DFT results

single Al adatom on β-Si3N4(10-10) with 4.5 NH2 and 4.5 NH per nm², unreacted with the surface / r2SCAN+rVV10 (remark: this method missed its lab check; may include a change of the surface itself) / binding energy against the free atom (positive if bound): 1.29 eV